DFT results

Calculations on BaPdAs [P-6m2] with r²SCAN+SOC yield a DOS within ~0.2 eV of EF of 0.575 states/eV per atom and an average Fermi velocity of 4.795 10⁵ m/s.